When titanium germanide (TiGe) (Imm2) (constrained to the SnGe lattice) is calculated with PBEsol, the near-Fermi-level density of states (DOS, window half-width ≈ 0.2 eV) is 0.985 states/eV per atom, the electron spin polarization in an energy window around EF is 28.82 % and the largest single-site spin moment (m_max) is 1.167 μ_B.
We ran LDA on Sc2PS (P4/mmm) and found that its near-Fermi-level density of states (DOS, window half-width ≈ 0.4 eV) is 0.352 states/eV per atom, its shear modulus (VRH average) is 76.91 GPa, its E_VRH is 188.7 GPa, its highest Γ-point phonon frequency of the simulation cell is 360.9 cm^-1, its Poisson's ratio (Hill) is 0.227 and its longitudinal wave speed cL in a polycrystal is 7.668 km s⁻¹.